{"formula": "Zr6ON2", "sg": "Pnnm, no. 58", "xc": "r2SCAN", "states at the Fermi level [per eV per atom]": 0.70}
{"formula": "La2Pd6SiB", "sg": "R-3m, no. 166", "xc": "r2SCAN", "states at the Fermi level [per eV per atom]": 0.69}